Calculated properties

Ag1 Pd4 W1 (space group Pmmm, no. 47) / MACE-MPA-0 (machine-learned potential) / lowest optical phonon at the zone centre (negative if imaginary) 63.55 cm⁻¹
Ba1 Cd1 Na1 Sb1 (space group F-43m, no. 216) / DFT-LDA / lowest optical phonon at the zone centre (negative if imaginary) 67.23 cm⁻¹
HfO2 (space group Fm-3m), on the lattice of AmO2 / GGA-PBEsol / lowest optical phonon at the zone centre (negative if imaginary) -82.44 cm⁻¹
Li4 O5 U1 (space group I4/m, no. 87), (001) in-plane biaxial strain of +2.25% / GGA-PBEsol / lowest optical phonon at the zone centre (negative if imaginary) 131.8 cm⁻¹ / mean electronic relative permittivity 4.259 / long-wavelength refractive index (mean over directions) 2.064 / birefringence (extraordinary less ordinary index) 0.078
Fe6 Ni2 Pd1 Pt3 (space group P4/mmm, no. 123) / GGA-PBEsol / lowest optical phonon at the zone centre (negative if imaginary) 45.59 cm⁻¹
Nb2Co4Pt3 (space group P-3m1) / r2SCAN meta-GGA (remark: doubtful) / lowest optical phonon at the zone centre (negative if imaginary) 73.59 cm⁻¹
A15-type V₃Ge / r2SCAN meta-GGA / lowest optical phonon at the zone centre (negative if imaginary) 144.6 cm⁻¹
Al1 Mg2 Pd1 (space group P6₃/mmc, no. 194) / GGA-PBEsol / lowest optical phonon at the zone centre (negative if imaginary) 86.93 cm⁻¹
Ga1 Ni1 W1 (space group Cmmm, no. 65) / SevenNet-l3i5 (machine-learned potential) (remark: doubtful: it relaxed to a cell whose proportions differ from the given one's by over 8%) / lowest optical phonon at the zone centre (negative if imaginary) 80.18 cm⁻¹
4H-zinc sulfide (space group P6₃mc, no. 186), +1% strain applied along the [0001] axis / GGA-PBEsol / lowest optical phonon at the zone centre (negative if imaginary) 49.15 cm⁻¹ / mean electronic relative permittivity 6.036 / long-wavelength refractive index (mean over directions) 2.457 / birefringence (extraordinary less ordinary index) 0.026 [expt.: unstrained ZnS (phase not stated): electronic permittivity 5.2, refractive index 2.3 (visible spectrum); unstrained ZnS (wurtzite, P63mc): size of the birefringence 0.004 (single crystal, at 1400 nm)]
Cd1 Li2 Si1 Te4 (space group I-42m, no. 121) / PET-MAD-S 1.6 (machine-learned potential) / lowest optical phonon at the zone centre (negative if imaginary) 47.48 cm⁻¹
Ba1 Li1 Te3 Y1 (space group Cmcm, no. 63) / PET-OMAD-S (machine-learned potential) / lowest optical phonon at the zone centre (negative if imaginary) 34.85 cm⁻¹